Relaxed structures from a DFT study of these cases:
- C on O's site with added H near the interface of amorphous HfO2 on amorphous InGaZnO4
- C on O's site near the interface of amorphous HfO2 on amorphous InGaZnO4

They can include metastable forms and reference structures, such as a clean host or a free molecule. Learned potentials proposed many of the starting structures, and made any amorphous part.

A periodic cell (CGa20HHf40In20O159Zn20, charge +1), relaxed in r2SCAN:
261
Lattice="11 0 0 0 11 0 0 0 26.3517" pbc="T T T"
O 7.849 1.085 0.084
O 6.027 8.445 0.11
In 1.693 9.356 0.236
O 4.375 5.732 0.448
O 5.172 0.12 0.475
Ga 0.853 4.378 0.698
O 3.412 8.312 0.665
In 9.532 2.186 0.882
O 10.364 5.639 0.895
Zn 5.202 2.046 0.974
O 0.178 8 1.131
O 7.182 5.499 1.62
Zn 6.962 7.562 1.588
O 7.617 9.808 1.551
In 4.819 9.607 1.825
In 1.864 1.081 1.902
In 9.679 9.569 1.871
O 0.718 10.335 1.869
O 0.711 2.869 1.968
O 1.821 5.408 1.972
Zn 7.234 0.635 2.07
O 3.637 2.196 2.197
Ga 8.976 5.552 2.234
In 3.599 6.662 2.169
O 8.753 7.485 2.345
O 6.538 2.468 2.405
Ga 0.622 6.802 2.483
O 9.185 3.711 2.631
Zn 6.08 4.295 2.642
O 9.192 0.948 2.696
Zn 2.917 3.838 2.831
O 5.329 7.779 2.778
O 3.19 10.505 2.833
O 1.962 7.863 3.137
O 4.496 4.933 3.443
O 5.832 10.895 3.427
Ga 1.621 9.66 3.578
Zn 4.223 1.007 3.721
O 10.44 5.957 3.657
Zn 8.093 2.498 3.802
In 0.054 3.854 3.781
O 10.289 9.313 3.945
O 1.2 0.645 4.119
O 1.961 3.986 4.529
O 7.621 5.943 4.509
In 9.072 7.616 4.527
In 10.166 0.394 4.606
In 5.744 7.113 4.715
Ga 6.8 10.345 4.862
O 3.638 6.827 4.971
O 7.209 8.604 5.018
O 10.161 2.635 5.195
O 6.886 3.091 5.234
O 8.174 0.551 5.306
O 3.744 1.768 5.444
O 2.109 9.486 5.428
In 3.588 4.791 5.508
Ga 7.222 4.76 5.854
In 2.012 0.63 6.101
Zn 5.464 2.098 6.106
Ga 2.982 8.034 6.136
O 5.578 5.51 6.302
O 5.946 0.068 6.377
O 9.843 7.56 6.491
O 10.941 10.733 6.534
O 4.725 8.41 6.819
Zn 0.339 8.825 6.761
Ga 10.584 3.063 6.931
Ga 7.739 0.905 7.111
O 10.934 4.798 7.392
O 8.267 4.898 7.37
O 1.751 7.532 7.394
O 3.037 4.579 7.487
Ga 4.839 10.097 7.508
O 0.94 1.924 7.602
Ga 9.624 6.154 7.602
Zn 5.586 6.867 7.729
O 3.12 10.748 7.749
O 9.167 2.131 7.783
O 6.517 2.165 7.903
Zn 1.532 5.721 8.012
O 8.424 10.558 8.17
In 10.371 0.369 8.484
O 7.259 7.164 8.656
In 7.888 3.506 8.909
O 0.602 9.588 8.943
O 5.662 10.485 9.089
Zn 5.299 1.443 9.226
Zn 1.897 2.22 9.176
Ga 3.84 4.547 9.162
O 4.624 6.22 9.297
O 10.292 6.673 9.319
In 7.568 9.087 9.295
Ga 2.404 9.966 9.302
O 3.806 2.709 9.419
O 3.701 8.818 9.926
O 2.301 5.443 10.034
Ga 10.925 8.318 10.126
O 6.41 4.238 10.198
O 2.281 0.449 10.371
O 9.29 3.832 10.424
O 10.019 0.897 10.475
In 6.41 6.388 10.576
Ga 3.182 7.112 10.573
Ga 9.704 5.606 10.738
O 9.284 8.973 10.664
O 1.338 2.752 10.95
O 6.492 8.524 11.02
O 1.446 7.883 11.088
Ga 5.031 9.713 11.068
O 5.476 1.645 11.246
In 8.226 0.387 11.366
C 5.998 0.365 11.643
Zn 0.647 0.552 11.562
In 3.364 1.942 11.564
Ga 1.696 4.429 11.633
O 8.271 6.298 11.63
Zn 6.637 3.244 11.884
O 0.036 5.213 11.922
O 4.564 6.708 11.873
O 3.531 4.019 11.966
In 9.883 3.126 12.393
In 8.676 8.335 12.633
O 0.403 9.926 12.589
H 6.018 0.336 12.749
O 4.171 9.322 12.71
O 7.99 2.119 12.757
Ga 4.409 5.243 12.946
Ga 1.146 8.299 12.992
O 10.9 1.534 13.208
O 6.132 4.536 13.22
O 8.402 10.406 13.204
O 2.872 1.05 13.34
O 10.479 7.451 13.396
Zn 5.485 8.148 13.426
O 2.077 6.656 13.464
O 1.317 3.899 13.557
Zn 7.796 5.7 13.688
O 7.199 7.532 13.783
O 9.455 4.53 13.954
Zn 10.346 10.691 13.985
Hf 0.27 5.66 14.134
Zn 3.359 10.268 14.157
Hf 1.542 2.102 14.454
Hf 7.582 0.898 14.686
O 4.231 5.473 14.766
O 1.894 8.831 14.769
O 5.783 2.243 15.082
Hf 3.009 7.109 15.316
O 4.735 8.182 15.278
Hf 5.686 4.212 15.418
O 0.801 0.315 15.538
O 9.11 10.89 15.543
O 7.377 5.162 15.638
O 8.582 2.349 15.693
O 6.223 10.811 15.718
O 3.002 2.637 15.824
O 0.248 2.827 15.899
O 1.661 5.609 15.852
O 10.213 6.003 15.886
O 3.516 10.686 16.043
Hf 9.196 4.274 16.195
Hf 4.592 1.272 16.508
Hf 10.169 1.206 16.644
Hf 1.305 9.696 16.732
Hf 5.824 9.043 16.753
O 7.512 8.079 16.916
O 10.802 8.248 17.126
O 2.398 7.831 17.158
Hf 1.81 3.375 17.434
O 5.422 4.295 17.36
Hf 0.586 6.392 17.449
O 10.881 4.32 17.651
O 5.074 7.396 17.887
O 10.529 10.594 17.868
O 5.873 1.468 18.042
O 8.306 4.636 17.959
Hf 9.038 8.776 18.128
Hf 6.732 6.114 18.172
O 9.344 1.994 18.313
O 3.489 2.301 18.259
O 2.302 10.255 18.32
O 1.045 1.917 18.507
O 5.134 9.904 18.533
O 2.109 5.155 18.553
O 7.98 10.419 18.591
Hf 3.553 8.498 19.011
Hf 5.219 3.22 19.16
O 8.113 7.205 19.189
Hf 9.814 3.811 19.314
O 10.586 6.12 19.318
Hf 2.56 0.847 19.647
Hf 9.648 0.437 19.654
O 5.84 5.309 19.723
O 1.666 7.781 19.692
Hf 6.307 0.246 19.753
O 9.975 8.896 19.987
O 6.847 2.522 20.163
O 4.559 1.281 20.363
Hf 1.384 5.77 20.374
O 0.507 0.182 20.597
O 8.632 4.815 20.556
O 2.988 9.938 20.605
O 0.442 4.021 20.698
O 4.263 7.604 20.659
O 9.688 2.222 20.766
O 4.158 3.842 20.79
O 8.095 0.194 20.946
Hf 9.258 6.742 20.904
Hf 0.796 9.131 21.029
O 2.265 2.001 21.347
O 5.971 9.935 21.45
Hf 4.666 5.73 21.595
Hf 7.52 3.564 21.731
O 0.163 7.031 21.752
Hf 0.382 2.237 21.863
O 7.882 7.854 21.856
O 2.544 5.943 21.991
Hf 4.169 9.242 22.248
Hf 4.111 2.345 22.311
O 6.505 5.223 22.297
Hf 7.881 9.801 22.406
O 2.068 8.703 22.602
O 10.047 9.573 22.576
O 4.016 0.242 22.834
O 6.145 2.435 22.874
O 8.957 5.688 22.874
O 5.073 7.413 23.093
O 8.696 2.916 23.246
O 4.14 4.3 23.213
Hf 1.524 6.976 23.448
O 0.602 0.827 23.455
O 0.401 3.412 23.505
Hf 7.24 6.752 23.55
O 8.497 0.145 24.033
O 7.241 8.784 24.127
O 3.238 2.132 24.287
Hf 9.695 4.429 24.317
Hf 10.383 10.438 24.371
O 3.941 9.289 24.505
O 6.102 0.324 24.571
Hf 7.292 2.012 24.571
O 0.089 6.037 24.607
O 2.943 6.359 24.711
Hf 4.105 0.261 24.86
O 5.867 5.867 24.872
O 0.593 8.652 24.888
Hf 1.193 2.087 24.999
Hf 4 4.373 25.178
O 8.46 6.379 25.277
Hf 4.566 7.45 25.303
O 8.247 3.614 25.602
O 5.561 3.082 25.719
Hf 7.258 10.051 25.794
O 10.777 0.835 25.926
O 10.737 3.377 25.91
Hf 10.139 7.294 25.861
O 9.284 9.276 25.917
O 2.258 3.707 26.02
O 2.365 0.411 26.12
Zn 6.921 4.906 26.163

A periodic cell (CGa20HHf40In20O159Zn20, charge +2, net moment 1 μB), relaxed in r2SCAN:
261
Lattice="11 0 0 0 11 0 0 0 26.3517" pbc="T T T"
O 7.854 1.066 0.081
O 6.038 8.434 0.107
In 1.706 9.342 0.232
O 5.173 0.106 0.483
O 4.394 5.714 0.453
Ga 0.876 4.36 0.71
O 3.422 8.293 0.666
In 9.53 2.186 0.867
O 10.392 5.638 0.909
Zn 5.197 2.035 0.964
O 0.198 7.994 1.123
O 7.629 9.798 1.55
O 7.202 5.502 1.611
Zn 6.978 7.563 1.589
In 4.818 9.59 1.829
In 1.873 1.067 1.899
In 9.691 9.554 1.857
O 0.723 10.327 1.865
O 0.734 2.861 1.985
O 1.837 5.381 1.998
Zn 7.227 0.619 2.068
O 3.643 2.181 2.203
Ga 8.99 5.556 2.245
In 3.607 6.641 2.171
O 8.774 7.488 2.34
O 6.533 2.465 2.389
Ga 0.634 6.787 2.473
O 9.212 3.718 2.624
Zn 6.07 4.3 2.589
O 9.178 0.972 2.704
O 5.337 7.765 2.778
Zn 2.931 3.814 2.877
O 3.191 10.475 2.853
O 1.972 7.845 3.141
O 5.849 10.88 3.45
O 4.516 4.913 3.459
Ga 1.6 9.636 3.579
Zn 4.229 0.98 3.708
Zn 8.088 2.524 3.743
O 10.457 5.958 3.668
In 0.082 3.86 3.785
O 10.301 9.325 3.937
O 1.21 0.631 4.115
O 7.654 5.954 4.471
In 9.091 7.628 4.523
In 10.166 0.415 4.583
O 1.983 3.973 4.586
In 5.755 7.103 4.707
Ga 6.804 10.335 4.897
O 3.649 6.78 4.992
O 7.22 8.593 5.047
O 10.216 2.645 5.219
O 6.952 3.102 5.225
O 8.188 0.532 5.331
O 3.759 1.75 5.431
O 2.034 9.43 5.455
In 3.636 4.75 5.553
Ga 7.282 4.785 5.823
Zn 5.489 2.113 6.025
In 2.002 0.644 6.084
Ga 2.956 7.986 6.131
O 5.638 5.521 6.302
O 5.956 0.067 6.423
O 9.888 7.568 6.484
O 10.921 10.765 6.52
Zn 0.371 8.832 6.736
O 4.701 8.422 6.783
Ga 10.646 3.074 6.947
Ga 7.781 0.989 7.093
O 8.331 4.971 7.348
O 1.778 7.45 7.431
O 0.051 4.784 7.469
Ga 4.795 10.095 7.483
O 0.989 1.929 7.636
O 3.248 4.477 7.588
Ga 9.77 6.145 7.581
Zn 5.533 6.887 7.708
O 3.081 10.735 7.718
O 6.511 2.232 7.815
O 9.18 2.218 7.801
Zn 1.728 5.618 8.069
O 8.374 10.723 8.305
In 10.402 0.407 8.451
O 7.159 7.243 8.69
In 7.792 3.594 8.827
O 0.537 9.544 8.879
Zn 5.352 1.417 9.123
O 5.553 10.451 9.137
Zn 1.995 2.187 9.211
Ga 2.326 9.946 9.247
Ga 4.121 4.489 9.273
O 4.55 6.332 9.297
In 7.544 9.147 9.276
O 10.178 6.678 9.361
O 3.92 2.626 9.536
O 3.593 8.799 9.922
O 6.148 4.327 10.054
O 2.37 5.356 10.106
Ga 10.854 8.324 10.108
O 2.272 0.397 10.341
O 10.175 1.015 10.415
O 8.854 3.876 10.623
In 6.311 6.548 10.575
Ga 3.113 7.08 10.555
O 9.238 9.079 10.649
O 6.493 1.312 10.819
Ga 9.566 5.624 10.773
Ga 4.884 9.768 10.949
O 1.427 2.688 10.997
O 6.443 8.725 11.045
O 1.363 7.867 11.079
In 8.521 0.546 11.433
Zn 0.757 0.604 11.621
C 5.498 0.852 11.635
In 3.489 1.848 11.619
O 8.156 6.408 11.621
Ga 1.7 4.374 11.663
Zn 6.927 3.488 11.76
O 10.943 5.109 11.858
O 4.517 6.763 11.898
O 3.514 3.949 12.12
In 9.914 3.215 12.529
O 0.233 9.914 12.54
H 5.849 0.55 12.631
In 8.601 8.419 12.603
O 4.253 9.536 12.676
O 8 2.17 12.803
Ga 4.456 5.245 12.924
Ga 1.045 8.299 12.964
O 8.027 10.467 13.064
O 10.795 1.505 13.208
O 6.194 4.58 13.181
O 2.626 0.977 13.296
O 1.996 6.656 13.439
O 10.384 7.441 13.357
Zn 5.487 8.292 13.41
O 1.155 3.89 13.575
Zn 7.751 5.817 13.807
O 7.175 7.634 13.826
O 9.371 4.61 14.009
Zn 10.365 10.68 14.029
Hf 0.214 5.701 14.167
Zn 3.276 10.289 14.16
Hf 1.464 2.101 14.491
Hf 7.453 0.944 14.646
O 4.241 5.504 14.744
O 1.851 8.853 14.696
O 5.683 2.252 15.05
O 4.678 8.25 15.226
Hf 2.982 7.125 15.267
Hf 5.662 4.224 15.421
O 9.012 10.879 15.402
O 0.71 0.313 15.521
O 8.457 2.357 15.706
O 7.329 5.212 15.724
O 6.128 10.825 15.706
O 2.91 2.63 15.824
O 1.628 5.645 15.827
O 0.115 2.797 15.915
O 10.184 6.016 15.927
O 3.387 10.726 16.045
Hf 9.186 4.262 16.233
Hf 4.545 1.265 16.521
Hf 10.033 1.17 16.597
Hf 5.821 9.02 16.737
Hf 1.302 9.722 16.736
O 7.512 8.069 16.904
O 2.396 7.855 17.113
O 10.804 8.256 17.127
O 5.357 4.241 17.337
Hf 1.779 3.358 17.48
Hf 0.597 6.409 17.468
O 10.883 4.33 17.652
O 5.072 7.378 17.838
O 10.505 10.602 17.822
O 5.859 1.453 18.027
O 8.301 4.605 17.984
Hf 6.747 6.097 18.142
Hf 9.033 8.755 18.132
O 3.471 2.264 18.247
O 9.336 1.989 18.299
O 2.266 10.257 18.338
O 5.122 9.892 18.497
O 1.029 1.968 18.626
O 2.112 5.144 18.55
O 7.981 10.415 18.559
Hf 3.556 8.485 19.001
Hf 5.213 3.197 19.158
O 8.113 7.18 19.18
Hf 9.838 3.787 19.327
O 10.588 6.111 19.322
Hf 9.667 0.421 19.645
Hf 6.315 0.238 19.742
Hf 2.563 0.836 19.674
O 5.843 5.277 19.686
O 1.663 7.762 19.66
O 9.979 8.913 19.97
O 6.845 2.489 20.153
O 4.559 1.268 20.358
Hf 1.392 5.762 20.385
O 0.516 0.16 20.603
O 8.646 4.784 20.563
O 4.272 7.579 20.631
O 3.004 9.914 20.595
O 0.444 4.022 20.721
O 9.699 2.2 20.761
O 4.157 3.827 20.787
O 8.107 0.173 20.923
Hf 9.261 6.711 20.912
Hf 0.8 9.113 21.024
O 2.272 1.986 21.37
O 5.979 9.924 21.43
Hf 4.675 5.715 21.585
Hf 7.517 3.536 21.723
O 0.172 7.026 21.743
O 7.888 7.841 21.842
Hf 0.387 2.222 21.87
O 2.556 5.938 21.992
Hf 4.18 9.228 22.243
Hf 4.118 2.333 22.319
O 6.517 5.209 22.278
Hf 7.893 9.787 22.395
O 2.079 8.692 22.591
O 10.055 9.559 22.569
O 4.027 0.224 22.832
O 6.151 2.413 22.87
O 8.971 5.69 22.872
O 5.082 7.398 23.077
O 8.695 2.915 23.245
O 4.152 4.288 23.211
O 0.609 0.815 23.456
O 0.405 3.398 23.509
Hf 7.248 6.741 23.54
Hf 1.537 6.97 23.454
O 8.503 0.131 24.024
O 7.252 8.769 24.117
O 3.246 2.115 24.286
Hf 9.706 4.418 24.316
Hf 10.39 10.426 24.367
O 3.948 9.27 24.501
O 6.108 0.308 24.575
Hf 7.293 2 24.576
O 0.099 6.026 24.601
O 2.955 6.348 24.714
Hf 4.112 0.243 24.859
O 5.877 5.854 24.864
O 0.604 8.639 24.881
Hf 1.202 2.076 25.002
Hf 4.017 4.36 25.179
O 8.473 6.355 25.276
Hf 4.578 7.439 25.303
O 8.266 3.591 25.613
O 5.572 3.061 25.707
Hf 7.268 10.036 25.79
O 10.78 0.829 25.924
O 10.755 3.375 25.916
Hf 10.153 7.279 25.859
O 9.293 9.26 25.911
O 2.276 3.692 26.023
O 2.371 0.396 26.12
Zn 6.963 4.919 26.148

A periodic cell (CGa20HHf40In20O159Zn20, charge +2, net moment 1 μB), relaxed in r2SCAN:
261
Lattice="11 0 0 0 11 0 0 0 26.3517" pbc="T T T"
O 7.818 1.077 0.089
O 5.995 8.45 0.104
In 1.658 9.366 0.235
O 4.355 5.721 0.435
O 5.147 0.118 0.476
O 3.382 8.322 0.646
Ga 0.824 4.373 0.7
In 9.494 2.185 0.874
O 10.335 5.639 0.894
Zn 5.154 2.043 0.954
O 0.154 7.996 1.136
O 7.155 5.511 1.61
Zn 6.942 7.573 1.574
O 7.598 9.8 1.555
In 4.793 9.606 1.822
In 1.839 1.083 1.904
In 9.657 9.543 1.889
O 0.691 10.333 1.882
O 0.685 2.867 1.973
O 1.797 5.405 1.969
Zn 7.189 0.617 2.081
In 3.565 6.673 2.124
O 3.61 2.208 2.207
Ga 8.947 5.555 2.239
O 6.492 2.469 2.365
O 8.723 7.482 2.365
Ga 0.603 6.801 2.491
O 9.169 3.717 2.612
Zn 6.025 4.293 2.578
O 9.133 0.974 2.738
Zn 2.898 3.855 2.833
O 5.297 7.775 2.753
O 3.173 10.515 2.827
O 1.955 7.854 3.139
O 4.488 4.975 3.447
O 5.826 10.881 3.479
Ga 1.623 9.653 3.586
Zn 4.215 1.011 3.716
Zn 8.059 2.506 3.727
O 10.423 5.954 3.665
In 0.029 3.845 3.785
O 10.26 9.298 3.966
O 1.17 0.63 4.128
O 1.944 3.993 4.532
O 7.617 5.873 4.481
In 9.047 7.592 4.547
In 10.137 0.388 4.623
In 5.734 7.003 4.637
Ga 6.768 10.278 4.915
O 3.656 6.846 5.043
O 7.149 8.523 5.048
O 10.157 2.637 5.22
O 6.883 2.988 5.192
O 8.186 0.402 5.409
O 2.133 9.483 5.43
O 3.739 1.754 5.452
In 3.559 4.798 5.516
Ga 7.209 4.659 5.803
In 1.996 0.629 6.093
Zn 5.469 2.036 6.1
Ga 3.022 8.065 6.203
O 5.582 5.431 6.29
O 5.949 0.011 6.468
O 9.784 7.566 6.529
O 10.935 10.702 6.559
Zn 0.324 8.795 6.725
Ga 10.551 3.106 6.95
O 4.744 8.389 6.978
Ga 7.732 0.853 7.163
O 8.281 4.747 7.286
O 1.734 7.569 7.412
O 2.964 4.609 7.488
O 10.83 4.832 7.503
O 0.93 1.944 7.602
Ga 4.811 10.097 7.601
Ga 9.421 6.197 7.677
Zn 5.7 6.807 7.692
O 3.079 10.742 7.734
O 9.179 2.077 7.799
O 6.533 2.164 7.896
Zn 1.441 5.761 7.966
O 8.377 10.602 8.389
In 10.407 0.386 8.486
O 7.538 6.948 8.512
In 7.945 3.469 8.91
O 0.598 9.612 9.016
Ga 3.814 4.592 9.121
Zn 5.296 1.571 9.232
Zn 1.898 2.249 9.167
In 7.873 8.831 9.22
O 5.464 10.637 9.231
O 4.763 6.166 9.28
Ga 2.399 9.986 9.296
O 10.303 6.744 9.357
O 3.806 2.765 9.455
O 3.671 8.773 9.856
O 2.347 5.496 10.039
O 6.5 4.156 10.244
Ga 10.996 8.327 10.201
O 2.32 0.463 10.385
O 9.367 3.84 10.411
O 10.089 0.923 10.488
In 6.447 6.285 10.614
Ga 3.192 7.126 10.591
Ga 9.771 5.608 10.742
O 6.5 8.449 10.726
O 9.343 9.005 10.755
O 1.367 2.782 10.944
Ga 5.098 9.66 10.852
O 1.497 7.886 11.171
O 5.537 1.585 11.297
In 8.36 0.289 11.371
Zn 0.71 0.509 11.567
In 3.382 1.96 11.575
Ga 1.752 4.45 11.622
O 8.324 6.315 11.613
C 6.144 0.431 11.724
Zn 6.746 3.238 11.942
O 0.107 5.246 11.927
O 4.588 6.751 11.881
O 3.585 4.039 11.954
In 9.983 3.099 12.352
O 4.383 9.51 12.568
O 0.398 9.892 12.598
O 8.086 2.073 12.73
In 8.803 8.331 12.747
H 6.018 0.296 12.809
Ga 4.419 5.274 12.957
Ga 1.188 8.293 13.062
O 0.009 1.522 13.194
O 6.154 4.567 13.189
O 8.447 10.389 13.239
O 2.969 1.021 13.347
Zn 5.525 8.186 13.348
O 1.4 3.886 13.528
O 2.131 6.654 13.534
O 10.55 7.426 13.467
Zn 7.843 5.689 13.646
O 7.217 7.524 13.71
O 9.499 4.511 13.916
Zn 10.479 10.73 14.037
Hf 0.334 5.598 14.154
Zn 3.453 10.241 14.161
Hf 1.638 2.096 14.453
Hf 7.725 0.905 14.718
O 4.256 5.477 14.774
O 1.969 8.876 14.773
O 5.895 2.257 15.063
O 4.724 8.215 15.144
Hf 5.713 4.219 15.4
Hf 3.044 7.095 15.376
O 0.941 0.334 15.584
O 7.388 5.197 15.586
O 9.297 10.957 15.551
O 8.695 2.378 15.735
O 6.429 10.821 15.746
O 3.111 2.669 15.793
O 0.367 2.876 15.848
O 1.693 5.543 15.898
O 10.243 6 15.861
O 3.852 10.631 16.034
Hf 9.169 4.319 16.192
Hf 4.681 1.336 16.493
Hf 10.318 1.301 16.728
Hf 5.715 9.13 16.701
Hf 1.184 9.656 16.774
O 7.398 8.11 16.941
O 10.701 8.221 17.135
O 2.29 7.824 17.152
O 5.44 4.303 17.334
Hf 1.851 3.432 17.383
Hf 0.547 6.38 17.46
O 10.846 4.293 17.644
O 4.934 7.403 17.764
O 8.265 4.691 17.937
O 10.523 10.591 17.886
O 5.879 1.486 18.057
Hf 6.668 6.171 18.138
Hf 8.953 8.784 18.137
O 2.31 10.26 18.244
O 1.042 1.872 18.318
O 9.332 1.995 18.347
O 3.481 2.354 18.259
O 2.075 5.179 18.564
O 5.127 9.882 18.561
O 7.951 10.447 18.618
Hf 3.504 8.502 18.997
Hf 5.209 3.256 19.166
O 8.05 7.221 19.191
Hf 9.766 3.831 19.32
O 10.539 6.115 19.309
Hf 2.535 0.857 19.605
Hf 9.586 0.438 19.675
O 5.764 5.37 19.685
O 1.611 7.8 19.686
Hf 6.267 0.241 19.773
O 9.92 8.9 19.988
O 6.822 2.559 20.174
O 4.529 1.289 20.346
Hf 1.339 5.782 20.382
O 8.575 4.833 20.541
O 0.474 0.205 20.561
O 4.22 7.625 20.642
O 2.941 9.964 20.572
O 0.411 4.015 20.667
O 9.645 2.239 20.791
O 4.138 3.856 20.784
Hf 9.214 6.75 20.898
O 8.043 0.216 20.976
Hf 0.742 9.15 21.028
O 2.232 2.013 21.297
O 5.935 9.934 21.458
Hf 4.628 5.748 21.585
O 0.118 7.031 21.749
Hf 7.504 3.572 21.754
Hf 0.355 2.238 21.859
O 7.853 7.858 21.862
O 2.507 5.957 21.986
Hf 4.122 9.252 22.233
Hf 4.077 2.354 22.297
O 6.464 5.232 22.276
Hf 7.841 9.805 22.421
O 2.026 8.716 22.584
O 10.021 9.588 22.564
O 3.976 0.252 22.82
O 6.108 2.444 22.873
O 8.912 5.66 22.866
O 5.032 7.42 23.077
O 4.098 4.308 23.201
O 8.658 2.907 23.279
O 0.574 0.827 23.447
Hf 1.488 6.989 23.449
O 0.369 3.414 23.497
Hf 7.209 6.747 23.54
O 8.464 0.127 24.046
O 7.204 8.774 24.131
O 3.2 2.136 24.27
Hf 9.662 4.426 24.328
Hf 10.355 10.438 24.372
O 3.906 9.296 24.485
O 6.071 0.318 24.566
Hf 7.241 2.021 24.587
O 0.055 6.039 24.596
O 2.91 6.37 24.708
Hf 4.074 0.266 24.846
O 5.834 5.868 24.855
O 0.566 8.65 24.885
Hf 1.164 2.089 24.993
Hf 3.967 4.373 25.165
O 8.435 6.373 25.268
Hf 4.539 7.461 25.28
O 8.216 3.612 25.628
O 5.522 3.069 25.696
Hf 7.236 10.05 25.793
O 10.75 0.831 25.924
O 10.711 3.373 25.909
Hf 10.115 7.29 25.861
O 9.258 9.265 25.918
O 2.228 3.707 26.016
O 2.34 0.417 26.119
Zn 6.909 4.936 26.148
